r²SCAN+rVV10 run on unsupported 8-cation-layer (101) slab cleaved from ferroelectric o-ZrO2 (Pca21), polar axis: c, surface substitution: one O by 2 F, substitutions per face: 2, cell area: 37 Å² (remark: not checked against measurements; it may have no barrier to the lower form; only metastable; the k-mesh can miss a band edge) finished: electron affinity (from the bulk band edge, polarization's positive face) = 3.41 eV, electron affinity (from the bulk band edge, polarization's negative face) = 5.87 eV
r²SCAN+rVV10 run on a free-standing (-111) film of 8 cation layers cut from monoclinic (P21/c) Hf0.5Zr0.5O2, Hf and Zr in alternate planes, bare (remark: not checked against measurements; the k-mesh can miss a band edge) finished: electron affinity (from the bulk band edge, face with the higher vacuum level) = 2.97 eV, electron affinity (from the bulk band edge, face with the lower vacuum level) = 2.94 eV
HSE06 on r²SCAN+rVV10 geometries run on unsupported 6-cation-layer (010) slab cleaved from ferroelectric o-HfO2 (Pca21), c as the polar axis, 1 surface oxygen exchanged one-for-one for NH on each side per 26 Å² cell (remark: not checked against measurements; sensitive to the arrangement of H; the k-mesh can miss a band edge) finished: electron affinity (from the bulk band edge, mean of both faces) = 1.57 eV